elemental silicon-I, complex formed by a substitutional C atom and a N interstitial defect, charge 0, C1 symmetry, local vibrational mode: the highest of 5 / r²SCAN / ν$_{harm}$: 862 1/cm / harmonic wavenumber for a supercell of 64 lattice sites with single-k-point sampling: 860 1/cm / harmonic LVM frequency (defect nitrogen as ¹⁵N instead of ¹⁴N): 841 1/cm / harmonic LVM frequency ω with one ³⁰Si instead of ²⁸Si at a distance of 1.73 Å from the defect N atom: 856 1/cm
amorphous SiO$_2$ surface with 4.1 OH groups per nm², band of the symmetric Si-Cl stretch of Cl bonded to Si (mixed with the motion of the slab's own bonds; skeletal bend at Si bonded to three Cl and O; one mode per cell) at the reacting site before the step O-H* + O-SiCl3* → (O)2SiCl2* + HCl (earlier: SiCl4 binds at O-H and loses Cl as HCl), 1.5 nm² supercell / PBEsol (remark: such values missed their lab check in r2SCAN+rVV10; one small patch, and a learned potential made the glass; less sure, as it couples to atoms that were held) / ν̃_harm: 448 1/cm